Simulation summary

KCuH₂ (I4̄2d), neutral K-site vacancy, 32-atom cell | HSE06 hybrid DFT | computed largest gap near EF 3.472 eV | computed energy gap between occupied and unoccupied states 0.000 eV
MgPtIn (I4mm), (100) surface, 13.9 Å film | optB88-vdW | electronic DOS in a window of about ±0.2 eV centered on the Fermi energy 0.271 states/eV per atom